- Y2Rh3Au (R-3m), In at the Au position, site fraction 1/4: r2SCAN+SOC substitution energy E_sub 0.13 eV
- BaWO4 (C2/c), Co substituting for W, 1 in 4: r2SCAN+rVV10 (remark: doubtful: it includes the strain energy of another functional's geometry) substitution energy E_sub 8.78 eV
- monoclinic sodium hexafluoroscandate, Ti at the Sc position, site fraction 1/4: HSE06 (remark: doubtful: it includes the strain energy of another functional's geometry) substitution energy E_sub 1.98 eV
- K4Cu2SbBi (Amm2), Zn substituting for Cu, 1 in 8: r2SCAN+rVV10+SOC (remark: doubtful: it includes the strain energy of another functional's geometry) substitution energy E_sub 0.19 eV